{"formula": "Σ99 (771)[1-10] symmetric tilt grain boundary in diamond-cubic Si", "xc": "PBEsol", "remark": "from thin grains and few k-points, so it can be tenths of an eV off; a lower structure may exist; may depend on the cell's size", "highest occupied level relative to the bulk valence band maximum [eV]": 0.00, "lowest unoccupied level minus the bulk CBM [eV]": -0.09}